Compound, Space group, System, Method, Remark, Surface energy [J/m2]
CaGd4O7, P-1, (010) surface, r2SCAN, -, 1.09
TlLaSe2, R-3m, (0001) surface, r2SCAN, may be polar, 0.68
Tl5Hg2Te5, C2/m, (111) surface, r2SCAN+rVV10, -, 0.34
(1 0 1) Ag₂CdGeS₄ surface, "I-4, No. 82", -, r2SCAN+rVV10, -, 0.51
scheelite-type potassium tetraoxotechnetate(VII), -, (1 1 2) face, r2SCAN, -, 0.21
(1 1 0) Ag₄CdIn surface, "F-43m, No. 216", -, r2SCAN, -, 0.64
Ti11O18, P1, (001) surface, r2SCAN, -, 1.22
(1 0 0) Bi₄O₅I₂ surface, "P2₁/c, No. 14", -, r2SCAN+rVV10, may be polar, 0.76
(1 1 0) Sc₅SbTe₄ surface, "I4/m, No. 87", -, r2SCAN, -, 0.54
(1 1 0) Sr₂PrSbO₆ surface, "P2₁/c, No. 14", -, r2SCAN, -, 1.12
(1 0 -2) triclinic bismuth orthoniobate surface, -, -, r2SCAN, -, 0.69
NbVB3, Cmcm, (111) surface, r2SCAN, -, 2.72
(3 1 1) Ho₂AgO₄ surface, "Cmce, No. 64", -, r2SCAN, -, 1.08
Sc4Pd3Cu, P4/mmm, (103) surface, r2SCAN, perhaps lowered by a distortion, 1.44
(1 1 0) TaMo surface, "Cmmm, No. 65", -, r2SCAN, -, 3.17
germanium monotelluride (GeTe), "Pnma, No. 62", (1 0 0) face, r2SCAN+D4, -, 0.19
Sc3Ag4Zn2, Cccm, (112) surface, r2SCAN+rVV10, -, 1.43
(1 0 0) Ho₄RhIn surface, "F-43m, No. 216", -, r2SCAN, -, 1.30
(1 1 0) RhSbS surface, "P2₁3, No. 198", -, r2SCAN+rVV10, -, 1.62
(0 0 1) LiMn₃O₆ surface, "Cm, No. 8", -, r2SCAN, may be polar, 1.01
(1 1 2) NaHg₂In₂ surface, "I4/mmm, No. 139", -, r2SCAN, -, 0.34
(2 0 -1) Sr₂Bi₂O₂Se₃ surface, "C2/m, No. 12", -, r2SCAN+rVV10, -, 0.42
(0001) CaCdSeS surface, "P3m1, No. 156", -, r2SCAN, may be polar, 0.36
(1 1 0) ScNi surface, "Pm-3m, No. 221", no spin, PBEsol, -, 1.48
LuMgAg, P-62m, (11-20) surface, r2SCAN, -, 1.11
CrB-type VB, Cmcm, (010) surface, PBEsol, -, 4.13
(1 0 -1) Sc₅SiSe₅ surface, "Cm, No. 8", -, r2SCAN, -, 0.55
(0001) LaMgGa surface, "P-62m, No. 189", -, PBEsol, -, 1.16
(1 0 1) ordered CuAlSe₁.₅S₀.₅ surface, "C2, No. 5", -, r2SCAN, -, 0.55
BaZn2Sb2, Pnma, (102) surface, PBEsol, -, 0.53
nickel tantalate (NiTa₂O₆), "P4₂/mnm, No. 136", (1 1 1) face, r2SCAN+U, -, 1.36
(0 1 1) Fe₅Al₆ surface, "Immm, No. 71", -, r2SCAN, -, 1.92